Calculated properties

Within PBE, ordered In₀.₆Al₀.₄N [R3m, rhombohedral] (using the In₃Ga₂N₅ cell parameters) is found to have a mean nearest-neighbour distance of 2.029 Å and an average nearest-neighbor distance at the 4-coordinate Al site of 2.014 Å.